formula & symmetry & theory & remark & E$_f$ [eV atom⁻¹] \\
\hline
double perovskite Ba2ScNbO6 & Fm-3m & LDA & doubtful: it includes the strain energy of another functional's geometry & -3.7 \\
NbTiSSe3 & P3m1 & r²SCAN+D3(BJ) & - & -1.1 \\
AsO$_8$PSrZr & Cm & optB88-vdW & doubtful: it includes the strain energy of another functional's geometry & -2.7 \\
AsNaS$_2$ & R-3m & PET-OMat-S (machine-learned potential) & - & -0.5 \\
BRu$_3$Zr & Pm-3m & mBEEF & - & -0.5 \\
Ca$_2$N$_3$Sc & Immm & rSCAN & - & -1.0 \\
Ge$_4$MoNb & C2/m & PET-OMat-S (machine-learned potential) & - & -0.2 \\
CsH$_2$I$_4$Rb & I422 & PBEsol+D3 & - & -1.1 \\
Ge$_3$S$_4$Se$_2$ & P3m1 & LAK & doubtful: it includes the strain energy of another functional's geometry & -0.1 \\
O$_4$SnZn$_2$ & Imma & MACE-MPA-0 (machine-learned potential) & - & -1.5 \\
BaLuPd2P2 & P-3m1 & HSE06 & - & -1.3 \\
Ta3Ti3N4 & P4mm & LDA & doubtful: it includes the strain energy of another functional's geometry & -1.4 \\